Calculated properties

With r2SCAN meta-GGA, we obtain for Fe1 Ni3 in R$\bar{3}$m, No. 166 an imaginary part of the interband dielectric function at 3 eV of 13 and an imaginary part of the interband dielectric function at 5 eV of 5.1. Calculations on Au2 Sc2 Sn1 in P4/mbm, No. 127 with r2SCAN meta-GGA yield an imaginary part of the interband dielectric function at 0.5 eV of 25, an imaginary part of the interband dielectric function at 0.75 eV of 53, an imaginary part of the interband dielectric function at 1 eV of 47, an imaginary part of the interband dielectric function at 1.25 eV of 27, an imaginary part of the interband dielectric function at 1.5 eV of 24 and an imaginary part of the interband dielectric function at 2 eV of 27. Calculations on Al1 Pd4 Ti1 in C2/m, No. 12 with r2SCAN meta-GGA yield an imaginary part of the interband dielectric function at 3 eV of 17 and an imaginary part of the interband dielectric function at 5 eV of 6.9. Calculations on Al1 Au1 Ba2 Zn6 in C2/m, No. 12 with r2SCAN meta-GGA yield an imaginary part of the interband dielectric function at 0.5 eV of 72, an imaginary part of the interband dielectric function at 0.75 eV of 51, an imaginary part of the interband dielectric function at 1 eV of 38, an imaginary part of the interband dielectric function at 1.25 eV of 35, an imaginary part of the interband dielectric function at 1.5 eV of 34 and an imaginary part of the interband dielectric function at 2 eV of 19. Calculations on ErPdAs in Pnma with r2SCAN meta-GGA yield an imaginary part of the interband dielectric function at 3 eV of 15 and an imaginary part of the interband dielectric function at 5 eV of 8.6. Calculations on Rh4 Ru1 Ta5 in P4/mmm, No. 123 with r2SCAN meta-GGA yield an imaginary part of the interband dielectric function at 3 eV of 21 and an imaginary part of the interband dielectric function at 5 eV of 13. Calculations on As6 Hf1 Y5 in C2/m, No. 12 with r2SCAN meta-GGA yield an imaginary part of the interband dielectric function at 3 eV of 11 and an imaginary part of the interband dielectric function at 5 eV of 9.2. With r2SCAN meta-GGA, we obtain for Al3 Ga1 Sr2 in Pmm2, No. 25 an imaginary part of the interband dielectric function at 3 eV of 15 and an imaginary part of the interband dielectric function at 5 eV of 5.0. Calculations on Mg1 Pt6 Zn1 in P4/mmm, No. 123 with r2SCAN meta-GGA yield an imaginary part of the interband dielectric function at 3 eV of 12 and an imaginary part of the interband dielectric function at 5 eV of 4.6. With r2SCAN meta-GGA, we obtain for PdPtCuSb in F-43m an imaginary part of the interband dielectric function at 0.5 eV of 95, an imaginary part of the interband dielectric function at 0.75 eV of 49, an imaginary part of the interband dielectric function at 1 eV of 22, an imaginary part of the interband dielectric function at 1.25 eV of 8.3, an imaginary part of the interband dielectric function at 1.5 eV of 5.3 and an imaginary part of the interband dielectric function at 2 eV of 13. With r2SCAN meta-GGA, we obtain for Ba1 Pt2 in P6/mmm, No. 191 an imaginary part of the interband dielectric function at 0.5 eV of 2.0, an imaginary part of the interband dielectric function at 0.75 eV of 3.4, an imaginary part of the interband dielectric function at 1 eV of 4.8, an imaginary part of the interband dielectric function at 1.25 eV of 13, an imaginary part of the interband dielectric function at 1.5 eV of 21 and an imaginary part of the interband dielectric function at 2 eV of 19. With r²SCAN+rVV10, we obtain for Ba2RhCuSb2 in P-6m2 an imaginary part of the interband dielectric function at 0.5 eV of 9.9, an imaginary part of the interband dielectric function at 0.75 eV of 4.2, an imaginary part of the interband dielectric function at 1 eV of 21, an imaginary part of the interband dielectric function at 1.25 eV of 6.7, an imaginary part of the interband dielectric function at 1.5 eV of 7.5 and an imaginary part of the interband dielectric function at 2 eV of 8.3.